1. antipolar orthorhombic Pbca ZrO2 with 1.56% uncompensated O vacancies on the O sites, epitaxially constrained to the polar phase's 0% biaxially strained (111) plane, in its own most stable orientation, Zr32O63 cell: r²SCAN+rVV10 mean Bader net atomic charge on zirconium 2.65 e, mean Bader net atomic charge on oxygen -1.35 e